wurtzite gallium nitride [P6$_{3}$mc, No. 186], complex of P at the N position and Fe at the Ga position, charge +1, spin 2, about C3v symmetry, nucleus: Ga with 4 N at 1.94 to 1.96 Å, 3.24 Å from the atom with the most spin, mean of 6 alike
functional: DD-PBE0 on HSE06 geometries
remark: may be spin-contaminated
quadrupole coupling eQVzz/h of ⁶⁹Ga: -6.02 MHz
net spin on the atom (in its Voronoi cell): 0.011 electrons